Simulation summary

Within r²SCAN, a neutral vacancy on the indium sublattice in rhombohedral Ti3InS6 (titanium indium sulfide) [R-3] (40-site supercell, all Δμ = 0 relative to the elemental phases) is found to have a formation energy of 0.45 eV.

A neutral yttrium-on-zinc antisite (14-fold site) in rhombohedral intermetallic MgY3Zn4 [R-3m] (32-site supercell) was studied in GGA-PBEsol, where its density of states within about 0.4 eV of the Fermi level equals 0.708 states/eV per atom.

A neutral Zr-on-Sc antisite in ScZrSnC [P-6m2] (32-atom cell, from the pure elements) was studied in DFT-LDA (remark: doubtful: it includes the strain energy of another functional's geometry), where its formation energy equals -0.35 eV.

Within r²SCAN, a neutral Ni-on-Pt antisite in Pt2NiAgCu8 [P2/m] (24-atom cell) is found to have a density of states within about 0.4 eV of the Fermi level of 0.597 states/eV per atom.

Within r²SCAN, a manganese-for-copper substitution in tetragonal BeCu2SiTe4 [I-42m] (substituted fraction x = 1/8) is found to have a substitution energy of 0.15 eV.

A neutral aluminum-on-niobium antisite (next to 1 C and 3 N) in trigonal Nb3AlC2N2 [P3m1] (32-site supercell) was studied in r²SCAN, where its mean outward shift of the defect site's first shell of neighbours equals -0.146 Å and its largest shift of a host atom equals 0.229 Å.

A neutral Hf-on-Ta antisite in Hf5Ta2C7 [P-1] (28-atom cell, from the pure elements) was studied in r²SCAN, where its formation energy equals -0.68 eV.

Within PET-OMat-S (machine-learned potential), hexagonal Zr12Al5InN6 (zirconium aluminum indium nitride) [P-62m] is found to have a shear modulus (Hill average) of 79.05 GPa, a Young's modulus (Hill average) of 196.8 GPa, a highest zone-centre vibration of the computed cell of 510.7 cm⁻¹, an energy of mixing from Zr2InN and Zr2AlN in the P63/mmc structure of 4.594 meV/atom, a Poisson's ratio (Hill average) of 0.244 and a longitudinal speed of sound in a polycrystal of 6.297 km/s.

Within GGA-PBEsol, a phosphorus-for-germanium substitution (next to 4 Ge) in trigonal GeSi2 [P-3m1] (substituted fraction x = 1/16) (remark: doubtful) is found to have a substitution energy of 0.24 eV.

ZrTiZn4Al10 [P-1] was studied in HSE, where its formation energy equals -0.18 eV/atom.

Within r²SCAN, a neutral oxygen self-interstitial in orthorhombic Ba3Ti2SnO9 (barium titanium tin oxide) [Cmm2] (30-site supercell, all Δμ = 0 relative to the elemental phases) is found to have a formation energy of 1.72 eV.

Within r²SCAN, the (11-20) surface of NiAgCu5 [R3m] (3.9 Å film) is found to have a mean distance to the nearest neighbour of 2.434 Å, a distance between the film's outermost nuclei of 3.032 Å and a shortest distance between two atoms of 2.236 Å.